formula  symmetry  case  functional  result
In<sub>2</sub>B<sub>5</sub>N<sub>6</sub>P  R3m, No. 160  at the lattice parameters of Ga<sub>2</sub>B<sub>5</sub>N<sub>6</sub>P  r²SCAN  average nearest-neighbor distance 1.598 Å; mean distance between the indium site and the 4 closest atoms 1.992 Å
MgGa<sub>2</sub>SiN<sub>4</sub>  Pmm2, No. 25  at the lattice parameters of MgGa<sub>2</sub>GeN<sub>4</sub>  r²SCAN  average nearest-neighbor distance 1.845 Å; mean distance between the silicon site and the 4 closest atoms 1.811 Å
Y2S3  Fddd  on the lattice of Sc2S3  r²SCAN  average nearest-neighbor distance 2.601 Å; mean distance between the yttrium site and the 6 closest atoms 2.630 Å
CaPdBi<sub>2</sub>O<sub>6</sub>  R3, No. 146  at the lattice parameters of SrPdBi<sub>2</sub>O<sub>6</sub>  r²SCAN  average nearest-neighbor distance 2.105 Å; mean distance between the calcium site and the 6 closest atoms 2.337 Å
VSi  P2<sub>1</sub>3, No. 198  at the lattice parameters of WSi  r²SCAN  average nearest-neighbor distance 2.441 Å; mean distance between the vanadium site and the 13 closest atoms 2.781 Å
CaTl<sub>2</sub>I<sub>4</sub>  C2/m, No. 12  -3.6% strain along [010], no Poisson relaxation  GGA-PBEsol  average nearest-neighbor distance 3.138 Å; minimum distance from I to its nearest neighbors 3.063 Å
SnSi7  Amm2  on the lattice of GeSi7  r²SCAN  average nearest-neighbor distance 2.333 Å; mean distance between the tin site and the 4 closest atoms 2.473 Å
BS  P-3m1  on the lattice of BSe  HSE06+D3  average nearest-neighbor distance 1.861 Å; mean distance between the sulfur site and the 3 closest atoms 2.027 Å
YTeH  P-6m2, No. 187  -3.6% strain along [0001], no Poisson relaxation  r²SCAN  average nearest-neighbor distance 2.570 Å; minimum distance from Y to its nearest neighbors 2.314 Å; largest Y–ligand distance in the first coordination shell 2.314 Å
MgCu<sub>2</sub>Zn  Fm-3m, No. 225  at the lattice parameters of MgAg<sub>2</sub>Zn  GGA-PBEsol  average nearest-neighbor distance 2.762 Å; mean distance between the copper site and the 8 closest atoms 2.762 Å
elemental iodine (I)  P2/c, No. 13  under biaxial strain of +2% in the (001) plane, other dimensions fixed  rVV10  average nearest-neighbor distance 3.009 Å; minimum distance from I to its nearest neighbors 3.009 Å; largest I–ligand distance in the first coordination shell 3.009 Å
tetragonal platinous sulfide  -  +0.75% shear deformation between [110] and [001]  r²SCAN  average nearest-neighbor distance 2.321 Å; minimum distance from Pt to its nearest neighbors 2.321 Å; largest Pt–ligand distance in the first coordination shell 2.323 Å
Ge<sub>6</sub>Se<sub>2</sub>Te<sub>3</sub>S  C2, No. 5  at the lattice parameters of Sn<sub>6</sub>Se<sub>2</sub>Te<sub>3</sub>S  GGA-PBEsol  average nearest-neighbor distance 2.682 Å; mean distance between the germanium site and the 6 closest atoms 3.070 Å
Ba6Se3TeS2  C2/m  -3% biaxial strain in the (001) plane, other dimensions held  r²SCAN  average nearest-neighbor distance 3.183 Å; minimum distance from Se to its nearest neighbors 3.218 Å; largest Se–ligand distance in the first coordination shell 3.322 Å
Ag<sub>2</sub>ZnSiS<sub>4</sub>  Pc, No. 7  under biaxial strain of +3% in the (010) plane, other dimensions fixed  r²SCAN  average nearest-neighbor distance 2.288 Å; minimum distance from Ag to its nearest neighbors 2.573 Å; largest Ag–ligand distance in the first coordination shell 2.796 Å
Ti<sub>2</sub>PtS<sub>4</sub>Se<sub>2</sub>  C2/m, No. 12  at the lattice parameters of Sn<sub>2</sub>PtS<sub>4</sub>Se<sub>2</sub>  r2SCAN+D3(BJ)  average nearest-neighbor distance 2.417 Å; mean distance between the titanium site and the 6 closest atoms 2.501 Å
AlBP<sub>2</sub>  R3m, No. 160  +2.4% shear deformation between [1-100] and [0001]  r²SCAN  average nearest-neighbor distance 2.081 Å; minimum distance from B to its nearest neighbors 1.972 Å; largest B–ligand distance in the first coordination shell 2.138 Å
YScCuAg  P4mm, No. 99  at the lattice parameters of YScAuAg  r²SCAN  average nearest-neighbor distance 2.947 Å; mean distance between the copper site and the 13 closest atoms 3.146 Å
Sc<sub>2</sub>TiO  Cmmm, No. 65  at the lattice parameters of Sc<sub>2</sub>ZrO  r²SCAN  average nearest-neighbor distance 2.221 Å; mean distance between the titanium site and the 2 closest atoms 2.423 Å
Mg2SeTe  P4/mmm  +2.25% shear strain between [100] and [001]  HSE  average nearest-neighbor distance 2.848 Å; minimum distance from Te to its nearest neighbors 2.848 Å; largest Te–ligand distance in the first coordination shell 2.859 Å
magnesium titanium trioxide (MgTiO<sub>3</sub>)  Cmcm, No. 63  at the lattice parameters of MgSiO<sub>3</sub>  HSE  average nearest-neighbor distance 1.886 Å; mean distance between the titanium site and the 6 closest atoms 1.877 Å
Sr<sub>2</sub>CuZn  R3m, No. 160  at the lattice parameters of Ba<sub>2</sub>CuZn  rVV10  average nearest-neighbor distance 2.974 Å; mean distance between the strontium site and the 6 closest atoms 3.322 Å
Ta<sub>2</sub>Mo<sub>3</sub>  R-3m, No. 166  at the lattice parameters of V<sub>2</sub>Mo<sub>3</sub>  r²SCAN  average nearest-neighbor distance 2.637 Å; mean distance between the tantalum site and the 14 closest atoms 2.844 Å
potassium thorium bromide (K2ThBr6)  P-31m  +2% strain along [11-20], no Poisson relaxation  r2SCAN+D3(BJ)  average nearest-neighbor distance 2.950 Å; minimum distance from K to its nearest neighbors 3.282 Å; largest K–ligand distance in the first coordination shell 3.310 Å